DFT results

When the aqueous reaction Si(NHSiH₃)₂(NH₂)-NHSiH₃ + H₂PO₄⁻ (Si–N scission, SiN_x cluster model) (3 extra explicit H2O, [etchant] = 1 M, associative pathway) is calculated with ωB97M-V/SMD//B3LYP-D4 (remark: this method missed its lab check; ωB97M-V's Si-N barriers are far below those from measured etch rates), the gas-phase ΔEel part of the activation Gibbs energy at 25 °C is -65.2 kJ/mol, the continuum solvation term of the activation Gibbs energy ΔG‡ at 25 °C is 24.6 kJ/mol, the ΔZPVE term in ΔG‡ (25 °C) is 18.4 kJ/mol, the finite-temperature enthalpy correction to the Gibbs free energy barrier (without ZPVE) at 25 °C is -3.1 kJ/mol and the −TΔS‡ at 25 °C is 62.3 kJ/mol.
We ran LAK on r²SCAN geometries on a Zn atom (bonded to 4 O at 1.91 to 2.10 Å) in amorphous Ga-Zn oxide (Ga:Zn = 1:2) (defect-free, quenched sample 4) (remark: such values missed their lab check; a learned potential made the glass) and found that its zinc-67 quadrupolar coupling C_Q is 34.9 MHz.
We ran GGA-PBEsol on perovskite SrTiO3 with 4 Ca for Sr in 8 formula units (one quasi-random cell, (111) film clamped to the lattice of SrRuO3, space group P1, pseudocubic axes a ≤ b ≤ c) (remark: not checked against measurements) and found that its cell parameter a is 3.861 angstrom, its unit-cell dimension b is 3.871 angstrom, its c is 3.908 angstrom and its V per formula unit is 58.40 Å³.
When the Ga-S pair (Ga_{As}–S_{As}) in zinc blende GaAs (charge 0, spin 1/2, about C1 symmetry, nucleus: S with 4 Ga at 2.43 to 2.52 Å, part of the defect, 4.06 Å from the atom with the most spin) is calculated with DD-PBE0 on HSE06 geometries (remark: sensitive to the k-mesh; the isotropic part lacks core polarization), the isotropic ³³S hyperfine constant is -1.12 MHz and the dipolar part T of the ³³S hyperfine tensor (A∥ = A_iso + 2T) is 0.23 MHz.
We ran r2SCAN meta-GGA on substitutional Al on a threefold-coordinated Si site with three C neighbors near the 4H-SiC/SiO₂ interface (polar faces) (0.8 Å deep in 4H-SiC, interface 1, Si-face (0001) 4H-SiC/SiO₂) (remark: one site in one model; not checked against measurements) and found that its passivation reaction energy (negative if exothermic) exchanging atoms with fcc Al and Si (Fermi level at mid-gap of 4H-SiC) is -0.98 eV.
We ran r2SCAN meta-GGA on a Zn atom (with a share of the trapped electrons; neighbours O at 2.02, 2.02 and 2.04 Å; nearest metal In at 2.75 Å; 1.69 Å from the defect) at an O vacancy (charge 0; the missing O was bonded to 3 In and 1 Zn; nearest metals Zn at 1.7 Å, In at 2.0 Å, In at 2.2 Å, In at 2.8 Å and Zn at 3.0 Å) in amorphous 5:1:3 indium-gallium-zinc oxide (remark: not checked against measurements; a learned potential made the glass; it may ionize in a larger cell; with the core hole its sign may differ) and found that its initial-state Zn 1s core-level binding energy shift relative to the Zn average in the defect-free film is 0.65 eV and its initial-state contribution to the Zn 1s binding energy shift, referenced to the same atom with no defect present is 0.77 eV.
We ran r2SCAN meta-GGA on BP (F-43m) with Ge on 6.25% of the P sites (2.7×10²¹ cm⁻³) (periodic array of neutral dopants, at the undoped r2SCAN lattice, no spin-orbit coupling) (remark: not checked against measurements) and found that its hole–dopant scattering potential (rms matrix element × cell volume) for states 0.98 Å⁻¹ apart and 0.48 eV from the band edge is 94 eV Å³.
When the reaction Ti(CH3CH(CH3)O)4* → Ti(CH3CH(CH3)O)3* + CH3CH(CH3)O* on Si-terminated C54-TiSi2(111) precovered with 2.8 CH3CH(CH3)O per nm² (1.82 nm² of surface per periodic cell) is calculated with optB88-vdW//rev-vdW-DF2 (remark: the same calculation in rev-vdW-DF2 missed its lab check on clean surfaces' barriers; the surface itself rearranges; the search may have missed a lower arrangement of the layer; it binds differently on the clean surface), the change in transition-state energy from the clean surface, with both energies relative to the gas is 0.68 eV.
We ran r²SCAN on r²SCAN+rVV10 geometries on a Pca2_1 HfO₂ (100) slab in vacuum (6 cation layers) (polar axis c, 1×2 cell, bare, 2 In for Hf and 1 O vacancy per 51 Å² cell, dopants in the middle layers) (remark: not checked against measurements; the doped film is only metastable; includes a rearrangement of a face) and found that its energy of solution per In ion, bixbyite In₂O₃ taken up, monoclinic HfO₂ given off is 0.869 eV per In and its doping-induced change in vacuum-level offset (absolute value) is 0.38 eV.
We ran PBE0-D3(BJ)//ωB97X-D3(BJ) on the gas-phase abstraction Ir(acac)(cod) + CH3 → Ir(CH3C(O)CHC(CH2)O)(cod) + CH4 (acac: acetylacetonate, cod: 1,5-cyclooctadiene) (remark: the same calculation in ωB97M-V missed its lab check on transition metals' reaction enthalpies) and found that its heat of reaction ΔH at 298 K is -48.2 kJ/mol.
We ran optB88-vdW//rev-vdW-DF2 on SiH₂Cl(ads) on NbSi₂(101̄2) (Si-term., 7.8 CH₃/nm² preadsorbed) (1.53 nm² of surface per periodic cell) (remark: the same calculation in rev-vdW-DF2 missed its lab check on clean surfaces; the surface itself rearranges; the layer rearranges into a higher form than its reference, and a lower one may exist; may include a further rebuilding of the surface) and found that its formation energy (gas-phase references: SiH₄, HCl, H₂) is -0.94 eV and its ΔE_ads relative to the clean surface (positive = weaker adsorption) is 0.66 eV.
We ran harmonic transition-state theory on RPBE//rev-vdW-DF2 on the reaction AlI* + H* → Al* + HI* on Al/Cu-terminated η2-CuAl(001) (axes b < c < a) (remark: the path's real top is probably higher; probably too high; only an estimate, as no saddle converged) and found that its log10 k_fwd (s⁻¹ per site, unit coverages) at 200 °C is -2.9, its log10 k_fwd (s⁻¹ per site, unit coverages) at 300 °C is 0.1, its log10 k_fwd (s⁻¹ per site, unit coverages) at 400 °C is 2.2 and its log10 kb (s⁻¹ per site, unit coverages) at 300 °C is 13.1.